DFT results

When pavonite (Bi$_{3}$AgS$_{5}$) is calculated with PBEsol, the magnetic moment per atom is 0.00 μB per atom. When orthorhombic ZnGeN2 (space group Pna21) is calculated with DD-RSH-CAM with spin-orbit coupling, the calculated DD-RSH-CAM E$_{g}$(min. direct) − E$_{g}$(fundamental) is 0.00 eV. We ran r2SCAN on RbH$_{2}$PO$_{4}$ (space group P2$_{1}$/c, monoclinic) and found that its density is 3.94 g/cm3, its formation energy ΔE$_{cp}$ relative to the most competing phases is 497 meV/atom and its E$_{coh}$ is 3.98 eV atom⁻¹. In experiments on RbH2PO4 (tetragonal, I-42d), the density is 2.8 g/cm³ (single crystal, 298 K). When CsMnTe2 (space group I-4m2) is calculated with HSE06, the calculated E$_{gap}$ is 0.00 eV. We ran r²SCAN+U on MnSiO$_{3}$ (space group Pbcn, orthorhombic) and found that its density is 3.73 g/cm3 and its formation energy ΔE$_{cp}$ relative to the most competing phases is 6 meV/atom. When MnSiO3 (rhodonite, triclinic, P-1) is measured, the density is 3.72 g/cm³. When PdCeBa$_{2}$O$_{6}$ (space group Fm-3m, cubic) is calculated with r2SCAN, the formation energy per atom is -2.58 eV atom⁻¹. We ran r2SCAN on UTc2 (space group Cmcm) and found that its volume per atom is 17.8 Å3/atom. We ran PBE on AlBaLiSb$_{2}$ (space group P2/m, monoclinic) and found that its volume per atom is 30.4 Å3/atom. When W$_{3}$Al$_{2}$O$_{12}$ (space group R32, rhombohedral) is calculated with r2SCAN, the magnetic moment per atom is 0.00 μB per atom. We ran r2SCAN on Hg$_{2}$SrBaO$_{4}$ (space group R-3m, rhombohedral) and found that its rigidity modulus is 12 GPa and its Young's modulus E is 33 GPa. When RhFeSi (space group P-3m1, trigonal) is calculated with r²SCAN+rVV10, the density is 8.45 g/cm3, the formation energy ΔE$_{cp}$ relative to the most competing phases is 123 meV/atom, the E$_{coh}$ is 5.64 eV atom⁻¹ and the D(E$_{F}$) is 0.43 per eV per atom. When AgRuO3 (space group R-3c) is calculated with r²SCAN+rVV10, the density is 6.82 g/cm3, the formation energy ΔE$_{cp}$ relative to the most competing phases is -8 meV/atom and the E$_{coh}$ is 4.51 eV atom⁻¹.